Relaxed structures from a DFT study of interstitial O near the interface of amorphous HfO2 on amorphous Al2O3

They can include metastable forms and reference structures, such as a clean host or a free molecule. Learned potentials proposed many of the starting structures, and made any amorphous part.

A periodic cell (Al52Hf40O159, charge -2), relaxed in r2SCAN:
251
Lattice="11 0 0 0 11 0 0 0 23.3476" pbc="T T T"
O 0.816 4.483 0.14
Al 7.921 5.473 0.055
Al 3.328 7.077 0.065
Hf 0.091 6.561 0.197
Hf 4.679 2.096 0.398
Hf 1.27 9.481 0.388
O 9.913 2.897 0.488
O 2.424 0.19 0.555
O 3.652 5.365 0.644
Hf 8.203 1.961 0.873
Hf 4.898 9.632 0.906
O 10.262 8.384 1.108
Hf 8.046 8.862 1.066
O 7.976 6.813 1.217
O 1.78 7.548 1.182
O 7.902 4.258 1.374
O 4.4 7.612 1.466
O 8.509 10.997 1.505
O 1.105 1.927 1.751
O 5.131 3.644 1.85
O 10.359 5.711 1.996
O 4.535 1.17 2.107
Hf 0.171 3.763 2.117
O 6.372 9.671 2.229
Hf 4.902 5.62 2.278
O 1.098 9.714 2.475
O 3.607 9.913 2.491
Hf 2.497 0.674 2.735
O 7.178 1.789 2.74
O 1.755 4.428 2.998
Hf 8.422 5.274 2.985
Hf 2.767 8.2 3.1
Hf 10.616 8.218 3.122
O 8.574 9.014 3.206
O 6.572 6.354 3.403
Hf 7.514 10.895 3.423
O 9.64 3.545 3.484
Hf 5.339 2.593 3.606
O 3.721 6.516 3.613
O 1.151 7.111 3.837
O 3.527 1.884 4.158
O 4.565 4.415 4.249
O 9.374 6.87 4.173
O 7.178 4.056 4.296
O 1.351 0.83 4.437
O 9.072 0.646 4.509
Hf 2.426 5.291 4.621
Hf 7.483 7.893 4.699
O 3.116 8.855 4.949
O 10.786 9.155 4.929
Hf 8.457 2.623 4.986
O 6.679 9.836 5.111
O 6.47 1.656 5.184
Hf 10.832 0.088 5.445
O 1.883 3.551 5.563
Hf 5.665 5.569 5.613
O 5.608 7.597 5.584
O 7.622 6.178 5.905
O 4.198 0.3 6.074
Hf 2.625 1.661 6.067
O 9.977 5.053 6.106
O 1.241 6.033 6.144
Hf 10.463 7.174 6.064
Hf 4.621 9.311 6.065
O 10.355 2.143 6.213
O 8.673 8.497 6.205
O 3.756 5.841 6.457
O 1.421 0.04 6.853
O 4.336 2.866 6.931
O 8.089 3.17 6.891
Hf 0.57 4.1 7.007
Hf 5.666 1.282 7.143
O 0.891 8.214 7.319
O 9.872 10.624 7.345
Hf 7.866 9.834 7.404
O 7.7 0.82 7.515
O 6.207 4.986 7.51
Hf 8.366 5.108 7.482
Hf 2.493 6.932 7.701
O 5.824 10.14 7.741
O 1.612 2.449 7.835
O 3.689 8.67 7.833
O 9.628 6.848 7.873
Hf 9.393 1.795 8.045
Hf 0.599 9.945 8.338
O 10.03 3.809 8.431
O 1.473 5.293 8.433
Hf 4.814 4.04 8.597
O 3.827 0.816 8.664
O 5.951 2.38 8.912
O 8.289 9.197 9.233
O 10.955 0.819 9.347
O 4.067 5.913 9.289
Hf 4.257 9.953 9.407
O 8.309 5.483 9.536
Hf 2.177 1.655 9.596
O 3.148 3.514 9.725
O 2.086 10.335 9.729
Hf 9.392 7.337 9.826
O 2.165 7.307 9.931
O 10.931 8.708 9.91
O 8.824 2.177 9.97
O 5.746 8.461 10.009
Hf 2.128 5.222 10.316
O 5.805 10.957 10.442
Hf 9.536 4.051 10.496
O 0.728 3.783 10.557
O 5.576 4.009 10.783
Hf 5.549 1.916 10.867
Hf 4.495 7.143 10.858
O 10.498 6.055 10.98
Hf 7.228 9.606 10.995
O 3.594 8.956 11.225
Hf 10.15 0.847 11.266
O 3.678 1.486 11.253
Hf 1.477 8.899 11.336
O 8.346 7.885 11.461
O 1.236 1.448 11.578
O 8.214 0.273 11.736
O 8.213 4.434 12.029
Al 6.489 4.777 12.032
O 3.189 5.956 12.02
O 6.111 6.519 12.006
O 10.104 2.692 12.098
O 10.933 10.117 12.095
Al 0.808 3.167 12.22
Al 2.695 1.217 12.724
O 6.418 2.082 12.691
Al 10.711 6.277 12.741
O 1.084 7.45 12.814
Al 7.46 7.35 12.957
O 6.82 9.11 12.962
O 0.586 4.769 13.089
O 2.087 10.462 13.188
Al 8.082 1.341 13.302
O 2.188 2.913 13.343
O 9.041 6.341 13.527
Al 2.724 6.62 13.634
O 4.178 0.682 13.697
O 9.777 0.734 13.676
O 6.561 4.647 13.825
Al 0.288 10.67 13.861
Al 8.342 4.557 13.954
O 3.496 8.209 14.008
Al 5.586 1.56 14.22
O 8.591 2.82 14.281
Al 3.523 10.022 14.256
O 6.994 0.483 14.501
O 4.348 5.917 14.513
Al 6.812 9.722 14.634
Al 1.485 4.072 14.666
O 6.736 7.325 14.736
O 0.82 1.192 14.888
Al 10.165 2.104 14.926
Al 4.876 7.581 15.043
Al 5.395 4.677 15.124
O 1.913 5.825 15.055
O 10.794 9.624 15.194
O 5.215 2.892 15.338
O 10.799 3.797 15.341
O 5.155 9.514 15.255
O 8.189 9.191 15.613
O 8.39 5.212 15.783
O 2.977 10.721 15.784
Al 8.172 7.318 15.913
Al 2.177 1.306 16.018
O 2.384 3.174 15.959
O 9.953 7.087 16.185
O 9.562 1.199 16.327
Al 10.202 5.181 16.418
Al 9.266 10.404 16.386
Al 0.041 8.455 16.486
O 4.356 7.433 16.723
Al 2.211 6.237 16.799
O 5.865 4.925 16.878
O 5.225 0.789 17.036
Al 4.369 10.29 16.967
Al 5.488 2.445 17.096
O 1.623 7.925 17.124
O 0.671 5.529 17.334
O 7.223 2.852 17.352
Al 7.647 4.663 17.354
O 7.386 7.201 17.538
Al 8.444 1.62 17.605
O 10.331 9.683 17.626
O 2.49 1.528 17.712
O 8.001 10.928 17.69
Al 2.548 3.363 17.753
O 3.191 5.177 17.835
O 9.543 4.372 17.908
Al 5.648 7.672 17.878
O 5.617 9.409 18.031
O 3.022 10.061 18.218
O 4.419 3.185 18.383
Al 4.899 5.005 18.438
Al 2.144 8.652 18.663
O 1.149 3.556 18.857
Al 6.978 10.148 18.893
Al 0.141 5.068 19.02
O 9.096 2.067 19.144
O 7.622 5.127 19.102
Al 2.649 0.514 19.237
O 5.319 6.575 19.199
Al 10.678 10.375 19.237
Al 8.048 6.984 19.374
O 0.83 0.655 19.491
O 9.79 6.764 19.509
Al 8.823 3.839 19.608
O 0.685 8.98 19.627
O 7.786 8.808 19.681
O 1.175 6.235 19.935
O 3.059 7.911 19.947
O 6.737 0.511 20.086
Al 0.971 2.345 20.14
O 2.732 2.047 20.184
O 5.38 4.407 20.301
Al 3.989 3.202 20.378
Al 0.055 7.536 20.432
O 9.49 10.835 20.421
O 10.342 4.136 20.5
Al 8.297 1.303 20.598
O 3.61 10.709 20.614
Al 2.731 6.297 20.799
O 7.881 3.074 20.933
Al 5.756 6.048 21.044
O 5.617 9.426 21.003
O 2.998 4.509 21.116
O 7.277 6.94 21.074
Al 3.926 8.937 21.111
Al 5.25 0.276 21.179
O 5.048 2.185 21.388
Al 7.158 8.666 21.497
Al 6.379 3.447 21.676
O 4.332 6.882 21.747
O 0.554 2.377 21.873
O 0.156 8.063 22.117
Al 9.593 10.645 22.179
Al 10.472 3.807 22.338
O 8.536 1.032 22.367
O 1.966 6.313 22.425
O 8.599 9.242 22.442
O 6.456 5.052 22.476
O 9.551 5.413 22.661
O 3.199 8.889 22.809
Al 2.528 4.502 22.892
O 0.133 10.949 22.942
O 5.183 0.203 22.988
O 2.857 2.749 23.208
O 6.391 8.627 23.245
Al 1.326 1.516 23.31
O 6.578 2.548 23.252

A periodic cell (Al52Hf40O159, charge -2), relaxed in r2SCAN:
251
Lattice="11 0 0 0 11 0 0 0 23.3476" pbc="T T T"
O 0.761 4.568 0.12
Al 7.785 5.553 0.098
Hf 0 6.618 0.245
O 2.46 0.333 0.395
Hf 4.62 2.183 0.415
Hf 1.365 9.616 0.406
O 9.721 3.02 0.525
O 3.883 5.408 0.489
Hf 8.133 1.866 0.856
Hf 4.763 9.889 0.92
O 7.113 6.916 1.004
Hf 7.837 8.874 1.072
O 9.761 8.029 1.171
O 1.352 7.728 1.423
O 4.385 7.689 1.408
O 8.367 10.935 1.477
O 7.559 4.601 1.614
O 1.048 1.963 1.671
Hf 5.408 5.743 1.909
O 4.454 1.005 1.992
O 5.033 3.658 1.962
O 10.192 5.572 2.022
Hf 0.114 3.764 2.145
O 3.082 9.772 2.177
O 6.157 9.711 2.339
O 0.606 10.085 2.268
Hf 2.362 0.688 2.672
O 7.108 1.76 2.702
O 1.682 4.451 3.04
Hf 10.7 8.349 2.986
Hf 2.914 7.921 3.063
O 8.467 9.039 3.208
Hf 8.49 5.2 3.291
O 3.956 6.223 3.402
O 9.61 3.427 3.529
Hf 7.425 10.873 3.473
O 6.654 6.349 3.557
Hf 5.334 2.576 3.661
O 1.221 7.251 3.916
O 3.538 1.745 4.101
O 9.473 6.931 4.12
O 1.333 0.833 4.416
O 7.142 3.941 4.385
O 9.059 0.586 4.484
O 4.559 4.154 4.644
Hf 2.66 5.089 4.633
O 3.456 8.824 4.715
Hf 7.6 7.885 4.752
O 10.787 9.154 4.889
Hf 8.454 2.507 5.053
O 6.5 1.525 5.17
O 6.779 9.811 5.248
Hf 10.826 0.06 5.414
O 1.944 3.436 5.55
Hf 5.776 5.529 5.59
O 7.8 6.032 5.783
O 5.802 7.569 5.773
Hf 10.629 7.136 5.949
O 10.081 4.977 6.009
O 4.252 0.245 6.103
Hf 2.669 1.565 6.063
O 1.374 5.935 6.085
Hf 4.738 9.259 6.096
O 10.359 2.081 6.196
O 8.782 8.402 6.275
O 3.857 5.902 6.428
O 1.466 10.978 6.798
O 8.13 3.129 6.926
O 4.374 2.793 7.014
Hf 0.641 4.063 6.978
Hf 5.701 1.234 7.194
O 0.999 8.184 7.24
O 9.923 10.583 7.331
Hf 8.486 5.073 7.441
Hf 7.915 9.802 7.365
O 7.764 0.791 7.503
O 6.299 4.976 7.491
Hf 2.569 6.881 7.675
O 1.638 2.376 7.823
O 9.809 6.745 7.831
O 3.726 8.652 7.813
O 5.878 10.124 7.796
Hf 9.461 1.754 8.057
Hf 0.653 9.895 8.299
O 10.102 3.783 8.405
O 1.54 5.253 8.405
Hf 4.917 4.017 8.609
O 3.888 0.785 8.698
O 6.035 2.341 8.942
O 8.326 9.145 9.201
O 10.988 0.769 9.341
O 4.129 5.885 9.279
Hf 4.292 9.916 9.414
O 8.357 5.468 9.491
Hf 2.222 1.632 9.597
O 3.206 3.485 9.689
O 2.119 10.309 9.706
Hf 9.43 7.305 9.761
O 2.223 7.274 9.916
O 10.982 8.67 9.866
O 8.88 2.171 9.961
O 5.774 8.436 10.015
Hf 2.194 5.187 10.287
Hf 9.572 4.051 10.484
O 5.816 10.921 10.487
O 0.773 3.783 10.556
O 5.609 3.988 10.778
Hf 5.572 1.883 10.877
Hf 4.516 7.124 10.857
O 10.509 6.041 10.966
Hf 7.278 9.58 10.969
O 3.609 8.936 11.228
Hf 10.18 0.845 11.258
O 3.694 1.491 11.265
Hf 1.495 8.879 11.312
O 8.382 7.853 11.426
O 1.259 1.448 11.573
O 8.24 0.269 11.715
O 8.239 4.435 12.014
Al 6.514 4.763 12.026
O 3.203 5.935 12.017
O 6.134 6.505 11.999
O 10.13 2.695 12.089
O 10.959 10.106 12.077
Al 0.83 3.171 12.221
Al 2.71 1.225 12.732
O 6.443 2.083 12.691
Al 10.718 6.273 12.722
O 1.096 7.441 12.793
Al 7.49 7.343 12.931
O 6.875 9.103 12.942
O 0.585 4.767 13.1
O 2.095 10.487 13.207
Al 8.1 1.337 13.289
O 2.194 2.916 13.356
O 9.052 6.34 13.523
Al 2.723 6.623 13.623
O 4.198 0.694 13.698
O 9.792 0.74 13.665
O 6.574 4.645 13.819
Al 0.298 10.677 13.857
Al 8.355 4.562 13.955
O 3.486 8.218 13.999
Al 5.607 1.567 14.22
O 8.603 2.824 14.269
Al 3.531 10.038 14.262
O 7.009 0.481 14.495
O 4.349 5.921 14.494
Al 6.816 9.716 14.613
Al 1.472 4.095 14.671
O 6.735 7.342 14.721
O 0.81 1.212 14.901
Al 10.165 2.117 14.93
Al 4.869 7.59 15.019
Al 5.397 4.684 15.109
O 1.903 5.851 15.061
O 5.152 9.53 15.228
O 10.789 9.64 15.184
O 5.228 2.897 15.338
O 10.789 3.821 15.366
O 8.175 9.207 15.629
O 8.373 5.231 15.787
O 2.984 10.762 15.789
Al 8.163 7.334 15.902
Al 2.165 1.341 16.024
O 2.373 3.211 15.967
O 9.937 7.112 16.18
O 9.537 1.231 16.333
Al 10.183 5.21 16.432
Al 9.223 10.44 16.404
Al 0.014 8.487 16.481
O 4.333 7.444 16.693
Al 2.182 6.285 16.8
O 5.833 4.944 16.874
Al 4.344 10.333 16.979
O 5.201 0.827 17.089
Al 5.467 2.487 17.112
O 1.598 7.974 17.133
O 7.203 2.902 17.399
Al 7.617 4.733 17.381
O 0.638 5.594 17.364
O 7.375 7.199 17.526
Al 8.431 1.668 17.622
O 10.311 9.72 17.624
O 2.415 1.575 17.725
O 7.972 10.978 17.704
Al 2.487 3.411 17.765
Al 5.634 7.692 17.834
O 9.499 4.438 17.933
O 3.135 5.227 17.855
O 5.597 9.427 17.987
O 2.988 10.118 18.235
O 4.35 3.219 18.361
Al 4.842 5.036 18.417
Al 2.095 8.715 18.668
O 1.078 3.624 18.876
Al 6.914 10.2 18.893
Al 0.085 5.158 19.057
O 7.591 5.185 19.15
Al 2.592 0.585 19.245
O 9.118 2.108 19.158
O 5.296 6.61 19.153
Al 10.637 10.417 19.236
Al 8.032 7.056 19.379
O 0.777 0.706 19.509
O 9.772 6.83 19.51
Al 8.785 3.881 19.623
O 7.769 8.871 19.651
O 0.645 9.032 19.654
O 1.116 6.29 20.035
O 3.01 7.978 19.953
O 6.712 0.604 20.06
Al 0.888 2.403 20.145
O 2.655 2.128 20.207
O 5.325 4.443 20.24
Al 3.914 3.288 20.394
O 9.45 10.844 20.429
O 10.265 4.244 20.543
Al 0.002 7.608 20.48
Al 8.294 1.32 20.596
O 3.562 10.806 20.616
Al 2.691 6.384 20.829
O 5.589 9.528 20.848
O 7.856 3.077 20.936
Al 5.78 6.067 20.939
Al 5.218 0.377 21.138
O 2.948 4.612 21.138
O 7.235 7.033 21.068
Al 3.911 9.041 21.057
O 4.989 2.276 21.394
Al 7.085 8.763 21.473
O 4.394 6.958 21.638
Al 6.349 3.462 21.659
O 0.44 2.448 21.88
O 0.092 8.102 22.177
Al 9.566 10.603 22.185
O 8.502 1.007 22.369
Al 10.365 3.893 22.373
O 6.424 5.062 22.403
O 8.53 9.232 22.458
O 2.05 6.469 22.557
O 9.413 5.493 22.745
O 3.24 8.934 22.782
O 5.162 0.349 22.926
Al 2.526 4.626 22.928
O 0.134 10.947 22.882
Al 1.317 1.613 23.231
O 2.81 2.868 23.209
O 6.217 8.973 23.165
O 6.552 2.64 23.294
Al 3.606 7.123 23.251

A periodic cell (Al52Hf40O159), relaxed in r2SCAN:
251
Lattice="11 0 0 0 11 0 0 0 23.3476" pbc="T T T"
Al 3.319 7.158 0.024
Al 7.806 5.674 0.063
O 0.762 4.522 0.157
Hf 0.052 6.57 0.256
Hf 1.212 9.521 0.356
O 2.43 0.185 0.518
Hf 4.68 2.283 0.464
O 9.684 3.071 0.508
O 3.77 5.444 0.517
Hf 8.164 1.863 0.825
O 7.23 7.178 0.802
Hf 4.61 9.952 0.952
Hf 8.053 8.969 1.08
O 1.753 7.619 1.165
O 10.062 8.246 1.155
O 4.421 7.776 1.364
O 8.586 10.998 1.463
O 7.488 4.849 1.621
O 1.007 1.942 1.687
Hf 5.361 5.801 1.871
O 6.326 9.826 1.927
O 4.439 1.111 2.006
O 5.041 3.735 1.966
O 10.179 5.631 2.013
Hf 0.088 3.77 2.157
O 0.862 9.904 2.347
O 7.072 1.769 2.633
O 3.42 9.893 2.593
Hf 2.364 0.691 2.744
O 1.651 4.424 3.053
Hf 2.91 7.973 3.068
Hf 10.657 8.367 3.15
O 8.464 9.047 3.173
Hf 8.448 5.248 3.341
O 3.918 6.249 3.346
Hf 7.396 10.903 3.418
O 9.564 3.471 3.544
O 6.606 6.43 3.508
Hf 5.303 2.613 3.673
O 1.171 7.205 3.697
O 3.499 1.8 4.129
O 9.43 6.962 4.178
O 1.282 0.842 4.445
O 7.099 3.955 4.366
O 9 0.567 4.493
O 4.522 4.201 4.625
Hf 2.621 5.134 4.622
Hf 7.48 7.92 4.734
O 6.41 9.753 4.802
O 3.238 8.529 4.947
O 10.777 9.163 4.99
O 6.474 1.529 5.145
Hf 8.409 2.509 5.064
Hf 10.787 0.107 5.489
O 1.908 3.491 5.567
Hf 5.732 5.538 5.632
O 7.763 6.039 5.756
O 5.767 7.566 5.858
O 1.336 6.039 6.042
Hf 4.652 9.262 6.038
O 4.19 0.245 6.079
Hf 2.641 1.611 6.096
O 10.059 5.068 6.115
Hf 10.534 7.17 6.079
O 10.306 2.089 6.198
O 8.601 8.573 6.231
O 3.823 5.841 6.475
O 1.43 0.012 6.838
O 8.104 3.163 6.921
O 4.345 2.798 6.988
Hf 0.634 4.111 7.01
Hf 5.658 1.225 7.186
O 0.924 8.197 7.312
O 9.906 10.614 7.41
O 7.734 0.811 7.497
O 6.283 4.999 7.519
Hf 8.429 5.102 7.486
Hf 7.925 9.821 7.566
Hf 2.557 6.936 7.657
O 5.883 10.108 7.706
O 1.607 2.419 7.833
O 3.703 8.681 7.844
O 9.616 6.901 7.861
Hf 9.426 1.789 8.088
O 10.069 3.803 8.423
O 1.494 5.324 8.401
Hf 0.647 9.923 8.359
Hf 4.87 4.03 8.602
O 3.865 0.782 8.66
O 5.998 2.356 8.916
O 4.11 5.9 9.287
O 10.99 0.814 9.369
O 8.382 9.232 9.361
Hf 4.28 9.923 9.421
O 8.365 5.479 9.538
Hf 2.211 1.649 9.606
O 3.179 3.511 9.68
O 2.12 10.335 9.746
O 2.219 7.306 9.93
Hf 9.422 7.326 9.861
O 10.983 8.679 9.917
O 8.848 2.179 9.991
O 5.788 8.45 10.017
Hf 2.178 5.227 10.29
O 5.847 10.945 10.425
Hf 9.573 4.052 10.516
O 0.771 3.794 10.559
O 5.61 3.993 10.774
Hf 5.595 1.899 10.865
Hf 4.529 7.131 10.859
O 10.517 6.048 11.008
Hf 7.242 9.603 11.061
O 3.713 1.5 11.24
O 3.631 8.95 11.235
Hf 10.184 0.841 11.286
Hf 1.514 8.885 11.345
O 8.367 7.866 11.495
O 1.276 1.45 11.582
O 8.238 0.272 11.764
O 8.238 4.433 12.043
Al 6.506 4.751 12.044
O 3.203 5.947 12.01
O 6.129 6.494 12.022
O 10.151 2.694 12.112
O 10.97 10.114 12.099
Al 0.858 3.174 12.223
Al 2.735 1.215 12.719
O 6.463 2.087 12.689
Al 10.733 6.273 12.766
O 1.106 7.448 12.828
Al 7.471 7.327 12.973
O 6.819 9.093 12.997
O 0.619 4.769 13.103
O 2.116 10.466 13.209
Al 8.113 1.335 13.318
O 2.232 2.913 13.356
O 4.241 0.65 13.646
O 9.056 6.333 13.561
Al 2.731 6.618 13.623
O 9.807 0.728 13.686
O 6.566 4.597 13.842
Al 0.325 10.672 13.863
Al 8.356 4.543 13.963
O 3.527 8.208 13.999
Al 5.616 1.559 14.186
O 8.618 2.811 14.294
Al 3.562 10.027 14.255
O 7.01 0.484 14.524
O 4.353 5.881 14.489
Al 1.505 4.095 14.666
O 6.736 7.298 14.74
Al 6.819 9.721 14.659
O 0.85 1.205 14.885
Al 10.204 2.114 14.914
Al 4.882 7.544 15.021
Al 5.372 4.625 15.117
O 1.927 5.846 15.065
O 10.806 9.635 15.199
O 10.821 3.805 15.35
O 5.169 9.51 15.304
O 5.206 2.82 15.377
O 8.211 9.179 15.608
O 8.405 5.199 15.793
O 3.051 10.813 15.772
Al 8.188 7.301 15.884
Al 2.186 1.356 16.021
O 2.398 3.214 15.976
O 9.961 7.072 16.203
O 9.627 1.211 16.326
Al 9.307 10.415 16.34
Al 10.23 5.179 16.43
Al 0.032 8.45 16.483
O 4.3 7.375 16.689
Al 2.253 6.26 16.8
O 5.839 4.901 16.87
Al 4.34 10.311 16.988
Al 5.484 2.42 17.146
O 1.601 7.924 17.126
O 5.259 0.754 17.308
O 7.229 2.847 17.346
Al 7.623 4.646 17.317
O 0.713 5.5 17.35
O 7.35 7.212 17.489
Al 8.489 1.649 17.566
O 10.333 9.694 17.622
O 8 10.968 17.619
O 2.474 1.571 17.73
Al 2.522 3.411 17.766
Al 5.606 7.655 17.816
O 9.577 4.38 17.936
O 3.186 5.198 17.894
O 5.521 9.371 18.059
O 2.942 10.076 18.185
O 4.402 3.194 18.419
Al 4.904 5.015 18.448
Al 2.079 8.669 18.652
Al 6.888 10.247 18.738
O 1.168 3.551 18.953
Al 0.14 5.045 19.028
O 7.597 5.131 19.048
O 9.095 2.071 19.136
Al 2.67 0.524 19.21
O 5.324 6.613 19.177
Al 10.675 10.39 19.223
Al 7.992 6.979 19.263
O 0.849 0.644 19.538
O 9.713 6.888 19.503
Al 8.8 3.855 19.59
O 7.656 8.875 19.571
O 0.658 8.999 19.666
O 3.018 7.919 19.907
O 1.095 6.256 19.962
O 6.675 0.463 20.098
Al 1.005 2.312 20.201
O 2.763 1.99 20.274
O 5.347 4.476 20.288
Al 3.961 3.25 20.363
O 9.445 10.822 20.384
Al 8.249 1.307 20.547
O 10.254 4.234 20.543
Al 10.99 7.564 20.458
O 3.792 10.65 20.506
Al 2.666 6.311 20.774
O 7.817 3.072 20.876
Al 5.716 6.117 21.002
O 7.276 6.959 20.999
O 2.959 4.539 21.111
Al 3.874 8.898 21.11
Al 5.222 0.47 21.214
Al 7.335 8.669 21.303
O 5.049 2.299 21.406
O 5.653 9.411 21.414
Al 6.373 3.535 21.669
O 4.295 6.992 21.681
O 0.492 2.432 21.907
Al 9.576 10.673 22.133
O 0.092 8.087 22.165
O 8.472 1.026 22.317
Al 10.385 3.885 22.356
O 1.945 6.354 22.431
O 8.531 9.289 22.433
O 6.389 5.136 22.459
O 9.449 5.536 22.731
O 5.963 8.84 22.781
O 3.124 8.971 22.765
Al 2.508 4.572 22.901
O 0.111 10.985 22.879
O 5.157 0.391 22.981
O 2.829 2.81 23.229
Al 1.348 1.561 23.288
O 6.6 2.72 23.296
